First-principles data

Compound	Symmetry	Theory	Smallest first-neighbour distance of antimony [angstrom]	Maximum first-shell bond length around antimony [angstrom]
In$_6$NSb$_2$PAs$_2$	Cm, No. 8	DFT-r2SCAN	2.755	2.896
InSn$_4$AuSb$_4$	P2, No. 3	DFT-PBEsol	2.931	3.599
Al7P6Sb	Cm	DFT-r2SCAN	2.585	2.622
In6N2P3Sb	Pm	DFT-r2SCAN	2.745	2.770
NaSbS2	C2/m	DFT-r2SCAN	2.427	2.879